Simulation summary

crystal & symmetry & case & method & result \\
\hline
Pd₂CuGe & Fm-3m & - & HSE12s & N(E) within ~0.2 eV of E_F 0.318 states/eV per atom; average Fermi velocity 10.40 10⁵ m/s \\
La2Mo2C3 & C2/m & - & vdW-DF2 & N(E) within ~0.2 eV of E_F 0.444 states/eV per atom \\
AuGaO2 & P63/mmc & on the lattice of AgGaO2 & PBEsol+D3(BJ) & N(E) within ~0.2 eV of E_F 0.097 states/eV per atom \\
LaPtSn₂Si & I4mm & - & hybrid DFT (HSE06) & N(E) within ~0.2 eV of E_F 0.210 states/eV per atom \\
Ti₆MoFe & I4/mmm & uniaxial strain ∥ [001]: +2.25% & hybrid DFT (HSE06) & N(E) within ~0.2 eV of E_F 0.757 states/eV per atom \\
SnTiMoS₆ & P3m1 & - & DFT-PBEsol & N(E) within ~0.2 eV of E_F 0.223 states/eV per atom \\
K₂Ga₂S₃Se & R3m & - & DFT (LDA) & N(E) within ~0.2 eV of E_F 0.554 states/eV per atom \\
Tl₅AuO₂Se & P4/mmm & - & DFT (r2SCAN) & N(E) within ~0.2 eV of E_F 0.167 states/eV per atom \\
Pt₄Ag₃Sn & I4/mmm & - & AM05 & N(E) within ~0.2 eV of E_F 0.349 states/eV per atom \\
HfAl₃C₂N₂ & C2/m & using the HfMo₃C₂N₂ cell parameters & DFT-PBEsol & N(E) within ~0.2 eV of E_F 0.260 states/eV per atom \\
Ti₂GaC & R3m & uniaxial strain ∥ [1-100]: +1% & r²SCAN+SOC & N(E) within ~0.2 eV of E_F 0.293 states/eV per atom; average Fermi velocity 4.770 10⁵ m/s \\
1T-PdSe₂ & - & - & hybrid DFT (HSE06) & N(E) within ~0.2 eV of E_F 0.294 states/eV per atom; average Fermi velocity 4.921 10⁵ m/s \\
Sc₅Ga₄ & C2/m & - & rVV10 & N(E) within ~0.2 eV of E_F 0.760 states/eV per atom \\
Hf2PtGe & P21/m & on the lattice of Hf2CoGe & vdW-DF3-opt1 & N(E) within ~0.2 eV of E_F 0.612 states/eV per atom \\
TaNbCo₂Si₄ & P-4m2 & using the TaNbCo₂Al₄ cell parameters & OFR2 & N(E) within ~0.2 eV of E_F 0.802 states/eV per atom \\
U2RuC2 & I4/mmm & - & MGGAC & N(E) within ~0.2 eV of E_F 0.654 states/eV per atom; spin polarisation near the Fermi level 56.86 %; maximum atom-resolved spin moment 1.316 μ_B \\